Calculated properties

crystal, space group, functional, result
cesium potassium tin chloride (Cs2KSn2Cl7), I4/mmm, r²SCAN+rVV10, nearest neighbours (Sn–Cl) 2.75 Å; nearest neighbours (Cs–Cl) 3.38 Å; nearest neighbours (K–Cl) 3.73 Å
ZnFeGaO4, Imma, r²SCAN+U, electron effective mass 2.40 m_e